First-principles data

Compound  System  Functional  Remark  Result
GaAs(110) surface with each top-layer Ga capped by one OH and each top-layer As by one H  band of the O-H stretch of OH bonded to Ga (2 modes per cell) at the reacting site after the step O-H* + MoO2Cl2 → O-MoO2Cl* + HCl, 1.4 nm² supercell  PBEsol  not checked against measurements; the product may have lower forms  per-cell infrared absorption intensity for light polarized normal to the surface 44 km/mol
β-Si3N4(0001) with 6.0 NH2 and 6.0 NH per nm²  band of the antisymmetric Si-N stretch of NH bonded to two Si (one mode per cell) at the reacting site after the step N-H* + SiCl4 → N-SiCl3* + HCl, 1.5 nm² cell  rev-vdW-DF2  not checked against measurements; the product may have lower forms  per-cell infrared absorption intensity for light polarized normal to the surface 100 km/mol
α-cristobalite SiO2(101) surface with 4.9 single silanol groups per nm²  band of the C-C stretch of CH3 bonded to C (mixed with the symmetric N-C stretch of CH2 bonded to C and N; rock of CH3 bonded to C; the 2nd highest in wavenumber of 3 such; one mode per cell) at the reacting site after the step O-H* + SiMe3(NEt2) → O-SiMe2(NEt2)* + CH4, 1.6 nm² supercell  rev-vdW-DF2  not checked against measurements; the product may have lower forms  per-cell infrared absorption intensity for light polarized normal to the surface 14 km/mol
H-saturated Si(100)-2×1 (two H per dimer, one on each Si)  band of the bend of CH bonded to two C (mixed with the C-C stretch of CH bonded to two C; the 4th highest in wavenumber of 9 such; one mode per cell) at the reacting site after the step Si-H* + SiPh(OMe)3 → Si-SiPh(OMe)2* + MeOH, 1.2 nm² supercell  PBEsol  not checked against measurements; the product may have lower forms  per-cell infrared absorption intensity for light polarized normal to the surface 0.5 km/mol
H-passivated Ge(111) surface with one H bonded to each top-layer Ge  band of the Ge-H stretch of GeH bonded to three Ge (5 modes per cell) at the reacting site before the step Ge-H* + SiMe3(NMe2) → Ge-SiMe3* + HNMe2, 1.2 nm² supercell  r2SCAN+rVV10  not checked against measurements  per-cell infrared absorption intensity for light polarized normal to the surface 130 km/mol
(-111)-oriented monoclinic ZrO2 with a bare surface  band of the rock of CH3 bonded to Si (the higher in wavenumber of 2 such; 3 modes per cell) at the reacting site after the step SiMe3(NMe2) → SiMe3* + NMe2*, 1.3 nm² supercell  PBEsol  not checked against measurements; the product may have lower forms; rough, from few k-points  infrared intensity per cell, sum of the two in-plane polarizations 350 km/mol
adsorbate-free Ir(111)  band of the up-and-down vibration of H bonded to three Ir (one mode per cell) at the reacting site before the step OMe* + H* → MeOH (earlier: MeOH dissociates at a bond to H), 1.0 nm² supercell  PBEsol  not checked against measurements  per-cell infrared absorption intensity for light polarized normal to the surface 0.2 km/mol
amorphous HfO2 with 6.7 OH/nm²  band of the bend of OH bonded to two Hf (the highest in wavenumber of 4 such; one mode per cell) at the reacting site after the step O-H* + MoO2Cl2 → O-MoO2Cl* + HCl, 1.2 nm² supercell  r2SCAN+rVV10  not checked against measurements; one small patch, and a learned potential made the glass; the product may have lower forms  per-cell infrared absorption intensity for light polarized normal to the surface 14 km/mol